Simulation summary

Calculations on monoclinic dibarium titanate with DFT (r2SCAN) yield a high-frequency dielectric constant ε_∞ of 3.64, a lattice contribution to the static dielectric constant of 10.9, an optical index n of 1.91, a linear birefringence of 0.049, a below-gap reflectance of 0.098 and a clamped-ion polarisability of 13.9 Å³ per formula unit. Measurements on it find a refractive index of 1.891 (at 589 nm, least principal value).

Calculations on Ca₅P₈ [C2/m] with DFT (r2SCAN) yield a high-frequency dielectric constant ε_∞ of 8.36, a lattice contribution to the static dielectric constant of 7.34, an optical index n of 2.89, a linear birefringence of 0.070, a below-gap reflectance of 0.236 and a clamped-ion polarisability of 49.6 Å³ per formula unit.

Calculations on CuBe₂GaSe₄ [I4̄2m] with hybrid DFT (HSE06) yield a high-frequency dielectric constant ε_∞ of 6.49, an optical index n of 2.55, a linear birefringence of 0.018, a below-gap reflectance of 0.190 and a clamped-ion polarisability of 24.0 Å³ per formula unit.

Calculations on BaSrHfSnO₆ [F4̄3m] with DFT (r2SCAN) (remark: has imaginary modes) yield a high-frequency dielectric constant ε_∞ of 4.05, an optical index n of 2.01, a linear birefringence of 0.000, a below-gap reflectance of 0.113, a clamped-ion polarisability of 16.8 Å³ per formula unit and a highest longitudinal-optic (LO) polar mode frequency of 737 1/cm.

With DFT (r2SCAN), we obtain for Ba2TiGe2O8 [P4bm] a high-frequency dielectric constant ε_∞ of 3.28, a lattice contribution to the static dielectric constant of 18.2, an optical index n of 1.81, a linear birefringence of 0.034, a below-gap reflectance of 0.083 and a clamped-ion polarisability of 21.2 Å³ per formula unit.

With r²SCAN+U and HSE06, we obtain for BaLaMnSnO₆ [Cm] (remark: has imaginary modes) a high-frequency dielectric constant ε_∞ of 4.66, an optical index n of 2.16, a linear birefringence of 0.119, a below-gap reflectance of 0.134, a clamped-ion polarisability of 17.5 Å³ per formula unit and a highest longitudinal-optic (LO) polar mode frequency of 715 1/cm.

With DFT (r2SCAN), we obtain for Mg₃WN₄ [Pmn2₁] a high-frequency dielectric constant ε_∞ of 4.57, a lattice contribution to the static dielectric constant of 4.23, an optical index n of 2.14, a linear birefringence of 0.078, a below-gap reflectance of 0.131 and a clamped-ion polarisability of 13.3 Å³ per formula unit.

Calculations on Bi4GeS7 [Cm] with hybrid DFT (HSE06) yield a high-frequency dielectric constant ε_∞ of 13.2, an optical index n of 3.63, a linear birefringence of 0.665, a below-gap reflectance of 0.323 and a clamped-ion polarisability of 56.7 Å³ per formula unit.

Calculations on Pb₉(ClO₄)₂F₁₆ [R3̄] with r²SCAN and r²SCAN+rVV10 yield a high-frequency dielectric constant ε_∞ of 3.02, a lattice contribution to the static dielectric constant of 18.5, an optical index n of 1.74, a linear birefringence of 0.004, a below-gap reflectance of 0.072 and a clamped-ion polarisability of 54.7 Å³ per formula unit.

Calculations on SrPbSiO₄ [P2₁2₁2₁] with DFT (r2SCAN) yield a high-frequency dielectric constant ε_∞ of 3.86, a lattice contribution to the static dielectric constant of 12.9, an optical index n of 1.96, a linear birefringence of 0.035, a below-gap reflectance of 0.106 and a clamped-ion polarisability of 11.9 Å³ per formula unit.

Calculations on Y₆PtO₁₂ [R3̄] with hybrid DFT (HSE06) yield a high-frequency dielectric constant ε_∞ of 6.18, an optical index n of 2.49, a linear birefringence of 0.103, a below-gap reflectance of 0.182 and a clamped-ion polarisability of 38.8 Å³ per formula unit.

Calculations on calcium dioxide [C2/c] with hybrid DFT (HSE06) yield a high-frequency dielectric constant ε_∞ of 3.02, an optical index n of 1.74, a linear birefringence of 0.165, a below-gap reflectance of 0.073 and a clamped-ion polarisability of 3.55 Å³ per formula unit. Measurements on CaO2 (tetragonal, I4/mmm) find a refractive index of 1.895 (at 589 nm).

With DFT (r2SCAN), we obtain for Tl6TeO6 [R-3] a high-frequency dielectric constant ε_∞ of 6.78, a lattice contribution to the static dielectric constant of 19.8, an optical index n of 2.60, a linear birefringence of 0.045, a below-gap reflectance of 0.198 and a clamped-ion polarisability of 39.8 Å³ per formula unit.

With hybrid DFT (HSE06), we obtain for CuPdO2 [Pmna] a high-frequency dielectric constant ε_∞ of 6.35, an optical index n of 2.52, a linear birefringence of 0.229, a below-gap reflectance of 0.186 and a clamped-ion polarisability of 7.07 Å³ per formula unit.

Calculations on MgCdSe₂ [Cm] with r²SCAN and r²SCAN+rVV10 yield a high-frequency dielectric constant ε_∞ of 5.14, a lattice contribution to the static dielectric constant of 2.81, an optical index n of 2.27, a linear birefringence of 0.029, a below-gap reflectance of 0.150 and a clamped-ion polarisability of 15.1 Å³ per formula unit.

Calculations on cubic perovskite CsCaF3 [Pm-3m] with hybrid DFT (HSE06) yield a high-frequency dielectric constant ε_∞ of 2.21, an optical index n of 1.49, a linear birefringence of 0.000, a below-gap reflectance of 0.038 and a clamped-ion polarisability of 6.32 Å³ per formula unit.